1. CrVB₂ in C2/m: DFT (PBEsol) average volume per atom 8.5 Å^3/atom
2. Sr₂HgPBi in P2₁/m: DFT (PBEsol) formation energy -0.79 eV atom⁻¹
3. AlSrGeH in P3m1, +2% biaxial strain in the (10-10) plane: DFT-LDA min. optical phonon freq. at Γ (imag. as negative) 118.6 1/cm
4. InGaNSb in P3m1: DFT (r2SCAN) formation energy 0.02 eV atom⁻¹
5. Tl2Cu2ZrSe4 in C2/m, +1% biaxial strain in the (001) plane: DFT (r2SCAN) E_strain 1.133 meV/atom, average in-plane stress (tensile positive) 0.834 GPa
6. MoNb₂TaS₈ in P-6m2: r2SCAN+rVV10 (remark: doubtful: it includes the strain energy of another functional's geometry) formation energy -1.18 eV atom⁻¹
7. MoVP₂ in P3m1: hybrid DFT (HSE06) (remark: doubtful: it includes the strain energy of another functional's geometry) formation energy -0.81 eV atom⁻¹
8. Ga₂Pd₅Mg in I4/mmm: HISS average volume per atom 14.9 Å^3/atom
9. CdBe2S2Se in R3m: DFT (r2SCAN) B0 73 GPa
10. ordered Si₀.₇₅Ge₀.₂₅C in Amm2, at 6 GPa: vdW-DF3-opt2 computed direct gap Eg,dir 2.523 eV
11. CuAu-I-type MnPt: DFT (PBEsol) (remark: doubtful: the run may have ended in a false, metastable or unconverged electronic or spin state) DOS within ~0.4 eV of EF 0.624 states/eV per atom, largest local spin magnetic moment μ_spin 3.444 μ_B; vs expt.: ordered moment 4.3 μB (tetragonal, for Mn, 290 K)
12. BaRhIrSn2 in I-4m2: PET-OMAD-S (machine-learned potential) formation energy -0.49 eV atom⁻¹
13. Sn₉CuAg₂ in C2/m: DFT (PBEsol) DOS within ~0.4 eV of EF 0.457 states/eV per atom
14. ZrTi₅CrN₇ in R3m: r2SCAN-L magnetic moment 0.16 μB/atom
15. Al₃Ni₂Co in P-3m1: DFT (PBEsol) formation energy -0.63 eV atom⁻¹
16. CrWB8 in Pmn21: r2SCAN-L DOS within ~0.4 eV of EF 0.129 states/eV per atom